formula & symmetry & functional & volume per atom [Å³ per atom] \\
\hline
BiPTe & P3m1 & vdW-DF-cx & 28 \\